DFT results

When triclinic LiOH·3H₂O (space group P1, No. 1) is calculated with the RPA on the rivals' mixture (on PBE's orbitals), the energy above the rivals' mixture by the RPA is 44 meV per atom.